Simulation summary

Q: What does r²SCAN+rVV10 give for monoclinic Br<sub>8</sub>GeSn<sub>2</sub>Sr [P2/m, no. 10]?
A: The VB1–VB2 splitting is 0.75 eV.

Task: estimate the DFT (r2SCAN) result for orthorhombic Ca<sub>6</sub>In<sub>5</sub> [Immm, no. 71].
Answer: abs. cross section per particle volume (small sphere in water, 400–700 nm) 26 μm²/μm³ and abs. cross section per particle volume (small sphere in water, 700–1350 nm) 6.7 μm²/μm³

Q: What does r²SCAN+rVV10 give for triclinic C<sub>12</sub>H<sub>18</sub>Cl<sub>2</sub>N<sub>2</sub>O<sub>2</sub> [P-1, no. 2]?
A: The bulk modulus under hydrostatic loading is 13.5 GPa.

Q: What does r²SCAN+rVV10 give for C26H34Cl4NOPPd [P1]?
A: The V<sub>zz</sub> at the O nucleus is 15.2 ×10²¹ V/m², the η of the EFG at O is 0.58, the modulus of the oxygen nuclear quadrupole coupling e²Qq/h is 9.41 MHz and the O NQR frequency ν<sub>NQR</sub> (highest line) is 2.67 MHz.

Task: estimate the r²SCAN+U result for tetragonal F<sub>5</sub>MnRb<sub>2</sub> [P4/mmm, no. 123].
Answer: shear modulus G 13.4 GPa, Young modulus 34.1 GPa, Poisson's ratio σ 0.27, density ρ 3.52 g/cm^3, bulk modulus under hydrostatic loading 22.4 GPa and universal elastic anisotropy index 1.8

Task: estimate the DFT (r2SCAN) result for BaNbO2(AsO4) [P21/c].
Answer: hole effective mass along b 1.3 m_e and valence-band hole effective mass at an angle of 2° to a 5.0 m_e

Q: What does r²SCAN+rVV10 give for triclinic C<sub>10</sub>H<sub>17</sub>N<sub>3</sub>O<sub>6</sub> [P-1, no. 2]?
A: The average partial charge on carbon by Bader partitioning is 0.24 e, the average partial charge on hydrogen by Bader partitioning is 0.15 e, the average partial charge on oxygen by Bader partitioning is -0.76 e and the average partial charge on nitrogen by Bader partitioning is -0.14 e.

Task: estimate the DFT (r2SCAN) result for orthorhombic B<sub>4</sub>PuTc [Pbam, no. 55].
Answer: Fermi-level DOS including spin-orbit effects 0.51 per eV per atom

Q: What does DFT (r2SCAN) give for monoclinic K<sub>2</sub>O<sub>4</sub>PmY [P2/m, no. 10]?
A: The electron density-of-states effective mass is 0.87 m_e, the N<sub>C</sub> (300 K) is 2e+19 per cm³, the energy separation between the two lowest conduction bands is 0.08 eV, the effective mass (holes) is 2.6 m_e, the hole density-of-states effective mass is 5.4 m_e and the valence band effective density of states N<sub>v</sub> at 300 K is 3.1e+20 per cm³.

Task: estimate the hybrid DFT (HSE06) result for monoclinic AsCsS [C2/m, no. 12].
Answer: calculated direct band gap 1.22 eV and calculated energy gap including spin-orbit interaction 1.16 eV

Task: estimate the r²SCAN+rVV10 result for Cu2SnSiTe4 [Fmm2].
Answer: nearest-neighbour Si–Te distance 2.50 Å, nearest-neighbour Cu–Te distance 2.56 Å and nearest-neighbour Sn–Te distance 2.98 Å

Q: What does DFT (r2SCAN) give for trigonal As<sub>2</sub>CaCePt<sub>2</sub> [P-3m1, no. 164]?
A: The reflectance (λ = 450 nm) is 33 %, the reflectance (λ = 550 nm) is 43 %, the reflectance (λ = 633 nm) is 45 % and the reflectance (λ = 650 nm) is 46 %.